Simulation summary

formula & space group & method & remark & energy of mixing from La2AuAg3 and La2AuZn3 in the Pmm2 structure [meV/atom] \\
\hline
Ag$_{3}$Zn$_{3}$Au$_{2}$La$_{4}$ & Fmm2 & HSE03 & doubtful: the cell and its end members may not have kept one structure & -14.39 \\
Ag$_{2}$ZnAuLa$_{2}$ & Cm & HSE03 & doubtful: the cell and its end members may not have kept one structure & -9.834 \\